Computed values

BeCN2 in I-4m2, No. 119 by r2SCAN (remark: without LO-TO splitting) => highest optical phonon frequency at Γ 2151 cm-1